First-principles data

Task: estimate the r2SCAN+rVV10 with HSE06 band edges result for R-3c Al2O3(0001) on P-3m1 Er2O2Se(0001) (remark: 4f levels left out).
Answer: valence band offset of Al2O3 with respect to Er2O2Se -3.25 eV and conduction band offset of Al2O3 with respect to Er2O2Se 1.97 eV

Q: What does r2SCAN+rVV10 give for cubic cadmium fluoride (110) with a cubic LiZn(111) overlayer, lattice match 2?
A: The shortest interatomic distance across the interface is 1.78 Å and the interface dipole potential is -0.819 eV.

Q: What does r2SCAN+rVV10 give for β-TeO3(0001) with a titanium disilicide (010) [Fddd] overlayer (remark: this method failed a lab check: work of separation)?
A: The work of separation is 5.50 J m-2.

Task: estimate the r2SCAN+rVV10 with HSE06 band edges result for Fm-3m Al(110) on R-3m SrNiF6(11-20) (remark: this method failed a lab check: a barrier's change between two metals on one substrate).
Answer: n-SBH 0.491 eV and p-SBH 3.34 eV

Q: What does HSE06 + spin-orbit coupling give for Zn0.1875Cd0.8125Te/Cd0.0625Mg0.9375Te on Zn0.125Cd0.875Te(001)?
A: The conduction band offset of Cd0.0625Mg0.9375Te with respect to Zn0.1875Cd0.8125Te is 0.836 eV, the valence band offset of Zn0.1875Cd0.8125Te with respect to Cd0.0625Mg0.9375Te is 0.653 eV, the calculated band gap Eg of Zn0.1875Cd0.8125Te is 1.33 eV and the calculated band gap Eg of Cd0.0625Mg0.9375Te is 2.82 eV.

Q: What does r2SCAN+rVV10 with HSE06 band edges give for a cubic iridium(111) contact on rhombohedral iridium trifluoride (01-12) (remark: this method failed a lab check: a barrier's change between two metals on one substrate)?
A: The n-SBH is 2.26 eV and the p-SBH is 0.972 eV.

Task: estimate the DFT (r2SCAN) result for Hf2Si in P6222.
Answer: bulk modulus K 147 GPa

Task: estimate the r2SCAN+rVV10 with HSE06 band edges result for F-43m ZnS(110) on P21/m ZrSe3(001), fit 2.
Answer: valence band offset of ZnS with respect to ZrSe3 -0.965 eV and conduction band offset of ZnS with respect to ZrSe3 1.49 eV

Q: What does r2SCAN+rVV10 give for rhombohedral lithium cobalt oxide (0001) with a chalcopyrite silver aluminum telluride (101) overlayer?
A: The work of separation is 0.470 J m-2, the shortest interatomic distance across the interface is 2.43 Å and the interface dipole potential is 1.62 eV.

Q: What does DFT (r2SCAN) give for tetragonal intermetallic Hf6ZnAl2 in I4/mmm, tetragonal?
A: The magnetic moment per atom is 0.00 Bohr magnetons per atom.

Q: What does r2SCAN+rVV10 with HSE06 band edges give for P-3m1 CaO2H2(0001) on P42/nmc HfO2(101)?
A: The valence band offset of CaO2H2 with respect to HfO2 is -0.496 eV and the conduction band offset of CaO2H2 with respect to HfO2 is -0.658 eV.

Q: What does r2SCAN+rVV10 give for La-ended X1 oxyorthosilicate-type lanthanum oxyorthosilicate (010) covered by copper(111) (remark: this method failed a lab check: a work of adhesion's change between two substrates)?
A: The work of separation is 0.860 J m-2, the adhesion work (no more than twice the surface energy of the metal) is 0.858 J m-2 and the wetting angle is 122 deg.

Q: What does r2SCAN+rVV10 give for Fm-3m LaMg3(110) on Fm-3m BaF2(110) (remark: this method failed a lab check: work of separation)?
A: The work of separation is 0.582 J m-2.

Q: What does r2SCAN+rVV10 give for trigonal calcium metaantimonate (11-20) with a hexagonal cobalt(10-11) overlayer (remark: this method failed a lab check: work of separation)?
A: The work of separation is 2.75 J m-2.

Q: What does r2SCAN+rVV10 give for P4/mmm FePd(100) on F-43m ZnS(110) (remark: this method failed a lab check: work of separation)?
A: The work of separation is 1.58 J m-2.

Task: estimate the r2SCAN+rVV10 with HSE06 band edges result for a delafossite PtCoO2(0001) contact on rhombohedral Bi2GeTe4(0001) (remark: this method failed a lab check: a barrier's change between two metals on one substrate).
Answer: p-SBH 0.694 eV

Task: estimate the r2SCAN with HSE06 band edges result for silicon(111) contacted by palladium monogermanide.
Answer: n-SBH 0.619 eV and p-SBH 0.500 eV

Task: estimate the r2SCAN+rVV10 with HSE06 band edges result for Cm AlGa3N4(010) [wurtzite (11-20)] on R-3c Ga2O3(01-12).
Answer: valence band offset of AlGa3N4 with respect to Ga2O3 1.19 eV and conduction band offset of AlGa3N4 with respect to Ga2O3 0.293 eV

Task: estimate the r2SCAN+rVV10 result for antifluorite potassium telluride (110) with a cubic sodium bromide (110) overlayer, lattice match 2.
Answer: work of separation 0.511 J m-2, shortest interatomic distance across the interface 2.99 Å and interface dipole potential -0.218 eV

Task: estimate the r2SCAN+rVV10 with HSE06 band edges result for a cubic potassium chloride (100)/anti-Ruddlesden-Popper Ca4P2O(001) junction.
Answer: valence band offset of KCl with respect to Ca4P2O -4.20 eV and conduction band offset of KCl with respect to Ca4P2O 0.358 eV

Task: estimate the r2SCAN+rVV10 result for cubic LuNiSb(110) with a rock-salt magnesium oxide (100) overlayer.
Answer: work of separation 0.943 J m-2, shortest interatomic distance across the interface 2.30 Å and interface dipole potential -1.58 eV

Q: What does r2SCAN+rVV10 with HSE06 band edges give for a titanium dioxide (101) [I41/amd]/zinc-blende zinc telluride (110) junction?
A: The valence band offset of TiO2 with respect to ZnTe is -3.08 eV and the conduction band offset of TiO2 with respect to ZnTe is -1.52 eV.

Task: estimate the r2SCAN+rVV10 with HSE06 band edges result for I4/mmm CaO2(001) on P42/mnm SnO2(110).
Answer: valence band offset of CaO2 with respect to SnO2 2.01 eV and conduction band offset of CaO2 with respect to SnO2 4.27 eV

Task: estimate the r2SCAN+rVV10 result for silicon carbide (110) [F-43m] with a cubic aluminum antimonide (110) overlayer.
Answer: work of separation 1.73 J m-2, shortest interatomic distance across the interface 2.02 Å and interface dipole potential -0.186 eV

Task: estimate the r2SCAN+rVV10 with HSE06 band edges result for 1L-Sb2Te2Se/1L-MoSi2N4.
Answer: conduction band offset of Sb2Te2Se with respect to MoSi2N4 -0.818 eV

Task: estimate the r2SCAN+rVV10 with HSE06 band edges result for a monoclinic Nb6C5(021) contact on cubic rubidium fluoride (100) (remark: this method failed a lab check: a barrier's change between two metals on one substrate).
Answer: n-SBH 1.36 eV and p-SBH 6.38 eV

Task: estimate the DFT (r2SCAN) result for (Ta,Sr)Ox-inserted amorphous SiO2/HfO2 (inserted cations: 75% Ta, 25% Sr) (remark: a learned potential made the glass).
Answer: thickness added by the inserted layer 3.09 Å and excess energy per cation over the crystalline oxide -0.347 eV

Q: What does r2SCAN+rVV10 give for Fm-3m Pt(111) on P2/c ScTaO4(110)?
A: The shortest interatomic distance across the interface is 2.08 Å and the interface dipole potential is 0.979 eV.

Task: estimate the DFT (r2SCAN) result for tetragonal In2MgGeN4 in I-42m, tetragonal.
Answer: magnetic moment per atom 0.00 Bohr magnetons per atom

Task: estimate the r2SCAN+rVV10 with HSE06 band edges result for I4/mmm Y2BiO2(001) on P63mc ZnO(11-20) (remark: this method failed a lab check: a barrier's change between two metals on one substrate).
Answer: n-SBH -0.0543 eV and p-SBH 2.58 eV

Task: estimate the r2SCAN+rVV10 with HSE06 band edges result for a tetragonal copper aluminum disulfide (110)/cubic zirconia(110) junction.
Answer: valence band offset of CuAlS2 with respect to ZrO2 3.36 eV and conduction band offset of CuAlS2 with respect to ZrO2 1.50 eV

Q: What does r2SCAN+rVV10 give for orthorhombic indium monosulfide (010) with a hexagonal cadmium sulfide (10-10) overlayer?
A: The work of separation is 0.663 J m-2, the shortest interatomic distance across the interface is 2.55 Å and the interface dipole potential is -0.556 eV.